{"formula": "Na₃Cu₃P₂", "sg": "No. 166", "xc": "r2SCAN", "distance between the nearest copper and phosphorus atoms [Å]": 2.24, "distance between the nearest sodium and phosphorus atoms [Å]": 2.91, "NN Na–Na separation [Å]": 3.30}
{"formula": "Mg₄ZnGa", "sg": "No. 123", "xc": "r2SCAN", "distance between the nearest magnesium and zinc atoms [Å]": 2.83, "distance between the nearest magnesium and gallium atoms [Å]": 2.88}
{"formula": "Sc₂MgMn", "sg": "No. 123", "xc": "r2SCAN", "distance between the nearest scandium and manganese atoms [Å]": 2.92, "distance between the nearest scandium and magnesium atoms [Å]": 3.15}
{"formula": "Mg₃NiPd₂Ga₃", "sg": "No. 189", "xc": "r2SCAN", "distance between the nearest nickel and gallium atoms [Å]": 2.48, "distance between the nearest palladium and gallium atoms [Å]": 2.67, "distance between the nearest magnesium and palladium atoms [Å]": 2.73}
{"formula": "Ca2RhCuIn", "sg": "Imm2", "xc": "r2SCAN", "distance between the nearest rhodium and copper atoms [Å]": 2.56, "distance between the nearest rhodium and indium atoms [Å]": 2.68, "distance between the nearest calcium and copper atoms [Å]": 3.07}
{"formula": "Sc₄AuC₂S", "sg": "No. 187", "xc": "r2SCAN", "distance between the nearest scandium and carbon atoms [Å]": 2.30, "distance between the nearest scandium and sulfur atoms [Å]": 2.65, "distance between the nearest scandium and gold atoms [Å]": 2.91}
{"formula": "Ag₂Al", "sg": "No. 11", "xc": "r2SCAN", "distance between the nearest silver and aluminum atoms [Å]": 2.73}
{"formula": "Sm₂Re₃Si₅", "sg": "No. 128", "xc": "r2SCAN", "distance between the nearest rhenium and silicon atoms [Å]": 2.46, "distance between the nearest samarium and silicon atoms [Å]": 2.87}
{"formula": "LaPd5", "sg": "Cmmm", "xc": "r2SCAN", "NN Pd–Pd separation [Å]": 2.77, "distance between the nearest lanthanum and palladium atoms [Å]": 2.93}
{"formula": "Cs₂CuF₄", "sg": "No. 139", "xc": "r2SCAN", "distance between the nearest copper and fluorine atoms [Å]": 1.87, "distance between the nearest cesium and fluorine atoms [Å]": 3.08}
{"formula": "C12H17NS", "sg": "P21", "xc": "r²SCAN+rVV10", "distance between the nearest hydrogen and nitrogen atoms [Å]": 1.02, "distance between the nearest carbon and hydrogen atoms [Å]": 1.08, "NN C–C separation [Å]": 1.39, "distance between the nearest carbon and nitrogen atoms [Å]": 1.40, "distance between the nearest carbon and sulfur atoms [Å]": 1.76}
{"formula": "Sc₂CuZn", "sg": "No. 123", "xc": "r2SCAN", "distance between the nearest scandium and copper atoms [Å]": 2.84, "distance between the nearest scandium and zinc atoms [Å]": 2.84}
{"formula": "Ti₂MoNi", "sg": "No. 123", "xc": "r2SCAN", "distance between the nearest titanium and molybdenum atoms [Å]": 2.66, "distance between the nearest titanium and nickel atoms [Å]": 2.66}
{"formula": "Mg₂Ir₃Zn₃", "sg": "No. 38", "xc": "r2SCAN", "distance between the nearest iridium and zinc atoms [Å]": 2.58, "distance between the nearest magnesium and zinc atoms [Å]": 2.62}
{"formula": "Ca2Ta2O7", "sg": "P21", "xc": "r2SCAN", "distance between the nearest tantalum and oxygen atoms [Å]": 1.82, "distance between the nearest calcium and oxygen atoms [Å]": 2.29}
{"formula": "ScZr₄Ru", "sg": "No. 12", "xc": "r2SCAN", "distance between the nearest zirconium and ruthenium atoms [Å]": 2.62, "distance between the nearest scandium and ruthenium atoms [Å]": 3.03}
{"formula": "HfMnAl₅", "sg": "No. 123", "xc": "r2SCAN", "distance between the nearest manganese and aluminum atoms [Å]": 2.47, "NN Al–Al separation [Å]": 2.63, "distance between the nearest hafnium and aluminum atoms [Å]": 2.89}
{"formula": "Cs₃PCl₇", "sg": "No. 127", "xc": "r²SCAN+rVV10", "distance between the nearest phosphorus and chlorine atoms [Å]": 2.27, "distance between the nearest cesium and chlorine atoms [Å]": 3.42}
{"formula": "Sc₂Ru₅B₂Sb", "sg": "No. 127", "xc": "r2SCAN", "distance between the nearest ruthenium and boron atoms [Å]": 2.20, "distance between the nearest ruthenium and antimony atoms [Å]": 2.67, "distance between the nearest scandium and boron atoms [Å]": 2.75}
{"formula": "NaTl₃Mn₂Cl₉", "sg": "No. 164", "xc": "r²SCAN+U+rVV10", "distance between the nearest manganese and chlorine atoms [Å]": 2.39, "distance between the nearest sodium and chlorine atoms [Å]": 2.62, "distance between the nearest thallium and chlorine atoms [Å]": 3.46}
{"formula": "V₄MoMn₅", "sg": "No. 123", "xc": "r2SCAN", "distance between the nearest vanadium and manganese atoms [Å]": 2.56, "distance between the nearest molybdenum and manganese atoms [Å]": 2.65}
{"formula": "AgAuZnGa", "sg": "No. 216", "xc": "r2SCAN", "distance between the nearest silver and gallium atoms [Å]": 2.76, "distance between the nearest silver and zinc atoms [Å]": 2.76, "distance between the nearest gold and zinc atoms [Å]": 2.76}
{"formula": "Y₅Ni₆", "sg": "No. 65", "xc": "r2SCAN", "NN Ni–Ni separation [Å]": 2.27, "distance between the nearest yttrium and nickel atoms [Å]": 2.78}
{"formula": "CuMn2Br6", "sg": "Ibam", "xc": "r²SCAN+U+rVV10", "distance between the nearest copper and bromine atoms [Å]": 2.39, "distance between the nearest manganese and bromine atoms [Å]": 2.51}
{"formula": "SrAg₉Zn₂", "sg": "No. 141", "xc": "r2SCAN", "distance between the nearest silver and zinc atoms [Å]": 2.71, "distance between the nearest strontium and silver atoms [Å]": 3.48}
{"formula": "Li₄GeSe₄", "sg": "No. 63", "xc": "r2SCAN", "distance between the nearest germanium and selenium atoms [Å]": 2.35, "distance between the nearest lithium and selenium atoms [Å]": 2.47}
{"formula": "CsRb₂AgS₂", "sg": "No. 58", "xc": "r²SCAN+rVV10", "distance between the nearest silver and sulfur atoms [Å]": 2.34, "distance between the nearest rubidium and sulfur atoms [Å]": 3.18, "distance between the nearest cesium and sulfur atoms [Å]": 3.73}
{"formula": "AcON", "sg": "No. 12", "xc": "r2SCAN", "NN N–N separation [Å]": 1.25, "distance between the nearest actinium and oxygen atoms [Å]": 2.48}
{"formula": "C7H5Cl6OSb", "sg": "P21/m", "xc": "r²SCAN+rVV10", "distance between the nearest hydrogen and carbon atoms [Å]": 1.08, "distance between the nearest carbon and oxygen atoms [Å]": 1.24, "NN C–C separation [Å]": 1.38, "distance between the nearest carbon and chlorine atoms [Å]": 1.72, "distance between the nearest antimony and oxygen atoms [Å]": 2.23, "distance between the nearest antimony and chlorine atoms [Å]": 2.33}
{"formula": "ScZn₁₁", "sg": "No. 141", "xc": "r2SCAN", "NN Zn–Zn separation [Å]": 2.50, "distance between the nearest scandium and zinc atoms [Å]": 3.16}
{"formula": "Ca4Bi2O", "sg": "P21/m", "xc": "r²SCAN+rVV10", "distance between the nearest calcium and oxygen atoms [Å]": 2.15, "distance between the nearest calcium and bismuth atoms [Å]": 3.11}
{"formula": "C22H28N6O8Zn", "sg": "P-1", "xc": "r²SCAN+rVV10", "distance between the nearest hydrogen and oxygen atoms [Å]": 0.98, "distance between the nearest hydrogen and carbon atoms [Å]": 1.08, "distance between the nearest carbon and oxygen atoms [Å]": 1.25, "distance between the nearest nitrogen and carbon atoms [Å]": 1.32, "NN C–C separation [Å]": 1.39, "distance between the nearest nitrogen and zinc atoms [Å]": 2.09}